First-principles data

Calculations on Pm-3m TaIr3(100) on Fdd2 Ag2O3(010) with r2SCAN+rVV10 yield a minimum distance across the interface d<sub>min</sub> of 1.81 Å and an interfacial dipole of -1.03 eV.
Calculations on the CuGaSe<sub>2</sub>(110) [I-42d]/AlGaAs<sub>2</sub>(100) [P-4m2] [zincblende (110)] interface with r2SCAN+rVV10 (remark: not checked against measurements) yield a valence band offset E<sub>v</sub>(CuGaSe<sub>2</sub>) − E<sub>v</sub>(AlGaAs<sub>2</sub>) of 0.21 eV and a conduction band offset E<sub>c</sub>(CuGaSe<sub>2</sub>) − E<sub>c</sub>(AlGaAs<sub>2</sub>) of -0.59 eV.
Calculations on the Sc(0001)–Al-terminated V<sub>2</sub>AlC(0001) interface with r2SCAN+rVV10 (remark: this method failed its lab check) yield an ideal work of separation (W<sub>sep</sub>) of 3.23 J/m^2, an effective work of adhesion min(W<sub>sep</sub>, 2γ_metal) of 3.00 J/m^2 and a Young's contact angle of 0 °.
Calculations on Sn(101) [I4<sub>1</sub>/amd] deposited on NaN<sub>3</sub>(01-12) [R-3m] with r2SCAN+rVV10 yield a minimum distance across the interface d<sub>min</sub> of 2.97 Å and an interfacial dipole of 0.45 eV.
Calculations on bilayer NaTaCl6 with r2SCAN+rVV10 (remark: this method failed a lab check: normal stiffness) yield a perpendicular interlayer spring constant per unit area (k<sub>⊥</sub>) of 31.4 GPa/nm.
With r2SCAN+rVV10, we obtain for Pnma NdScO3(101) on P4/nmm BaZrN2(001) a separation work of 2.46 J/m^2, a minimum distance across the interface d<sub>min</sub> of 2.16 Å and an interfacial dipole of 1.24 eV.
With r2SCAN+rVV10, we obtain for Ti<sub>2</sub>AlC(0001) [P6<sub>3</sub>/mmc] deposited on SrCaGe(001) [Pnma] (remark: this method failed a lab check: work of separation) a separation work of 1.94 J/m^2.
With r2SCAN+rVV10 with HSE06 band edges, we obtain for the LaAlO<sub>3</sub>(110) [Pm-3m]/BaWO<sub>4</sub>(101) [I4<sub>1</sub>/a] interface a valence band offset E<sub>v</sub>(LaAlO<sub>3</sub>) − E<sub>v</sub>(BaWO<sub>4</sub>) of 2.23 eV and a conduction band offset E<sub>c</sub>(LaAlO<sub>3</sub>) − E<sub>c</sub>(BaWO<sub>4</sub>) of 0.89 eV.
Calculations on BaPd(010) [Cmcm] deposited on BiCuS<sub>2</sub>(001) [Pnma] with r2SCAN+rVV10 (remark: this method failed a lab check: work of separation) yield a separation work of 1.45 J/m^2.
Calculations on P-3m1 La2O3(0001) on P-4m2 HgCdTe2(001) [zincblende (100)] with r2SCAN+rVV10 with HSE06 band edges yield a valence band offset E<sub>v</sub>(La<sub>2</sub>O<sub>3</sub>) − E<sub>v</sub>(HgCdTe<sub>2</sub>) of -1.90 eV and a conduction band offset E<sub>c</sub>(La<sub>2</sub>O<sub>3</sub>) − E<sub>c</sub>(HgCdTe<sub>2</sub>) of 2.94 eV.
With r2SCAN, we obtain for substitutional Ni on the W site at the WSi<sub>2</sub>(110)/Si(111) interface (0.49×10¹⁴/cm²) (remark: another sort of site lies lower; the contact is strongly strained; an idealized interface; this method failed its lab check) an impurity segregation energy (interface minus bulk WSi<sub>2</sub>) of -0.96 eV.
Calculations on the Ar(111) [Fm-3m]/V<sub>2</sub>O<sub>5</sub>(001) [P2<sub>1</sub>/m] interface with r2SCAN+rVV10 with HSE06 band edges yield a valence band offset E<sub>v</sub>(Ar) − E<sub>v</sub>(V<sub>2</sub>O<sub>5</sub>) of -1.17 eV and a conduction band offset E<sub>c</sub>(Ar) − E<sub>c</sub>(V<sub>2</sub>O<sub>5</sub>) of 6.41 eV.